r2SCAN run on interstitial C near the SiO2/4H-SiC interfaces on both polar faces (model 3), interface 1, 4H-SiC(0001) (Si face) against a-SiO2, site 4.9 Å into the SiO2, nearest neighbours 1 O + 1 Si for charge +2 and 1 O + 2 Si for charge -1 (remark: one site in one model; one charge is only metastable; includes a wider rearrangement of the stack; the defect moves or rebonds away from this site; not converged with the cell's size; its depth differs with its charge; the same calculation in HSE06 missed its lab check) finished: defect level (+2/0) above EV of 4H-SiC = -0.02 eV